DFT results

crystal & system & functional & remark & result \\
\hline
amorphous InGaZnO4 & reaction Ga-O + H2 → Ga-H + H-O of one molecule with one Ga-O bond, at one 2.11 Å bond picked as typical, with the attacked Ga bonded to 5 O, and the leaving O to 1 Zn, 2 In and 1 Ga at angles of 98°, 110° and 139° to the bond, in the product & r²SCAN+rVV10 & a learned potential made the glass; other bonds change too; reducing the cations instead may be far more favourable & distance of the departing oxygen atom from the attacked gallium atom 2.99 angstrom; distance between the attacked Ga and the attacking H of the molecule 1.65 angstrom; interatomic distance between the reacting molecule's attacking H and the migrating H 2.46 angstrom; internuclear distance r from the migrating H to the leaving-group O 1.05 angstrom \\
Ga$_{2}$O$_{3}$ (amorphous) & reaction Ga-O + H2O → Ga-OH + H-O of one molecule with one Ga-O bond, in the product formed at one 1.93 Å bond chosen for its low-lying saddle point, between the attacked Ga (bonded to 4 O) and the leaving O (bonded to 3 Ga, at 93° and 137° to the bond) & r²SCAN+rVV10 & a learned potential made the glass; other bonds change too; the molecule falls apart with no barrier & distance of the departing oxygen atom from the attacked gallium atom 3.23 angstrom; distance from the molecule-derived O to the attacked Ga site 1.93 angstrom; distance between the attacking molecule's oxygen and the transferring hydrogen 1.60 angstrom; internuclear distance r from the migrating H to the leaving-group O 1.01 angstrom \\